Calculated properties

SrSnF6 (strontium tin fluoride) (R-3), neutral vacancy on the Sr sublattice, calculated in a cell of 32 atoms / r2SCAN+rVV10 / net spin moment of the cell 2 μB / largest spin moment on one atom 0.266 μB
CaCoAsO4F (C2/c), neutral vacancy on the Ca sublattice, calculated in a cell of 32 atoms / DFT-PBEsol / net spin moment of the cell 14 μB / largest spin moment on one atom 2.776 μB